DFT results

According to r²SCAN, a Ni-on-Co substitution in rhombohedral CoFe3Nb2 (R-3m) (1 in 4) has a substitution energy of 0.24 eV.
According to PBEsol, S substituting for I in BaH4O2I2 (C2/c) (1 in 8) has a substitution energy of 2.44 eV.
At the HSE06+D3(BJ) level, a Cd-on-Sn substitution in 4H-SnS2 (P63mc) (1 in 18) shows a substitution energy of 2.77 eV.
According to BEEF-vdW, Pd substituting for Ni in Co2NiAg (P4/mmm) (1 in 8) (remark: doubtful: it includes the strain energy of another functional's geometry) has a substitution energy of -0.08 eV.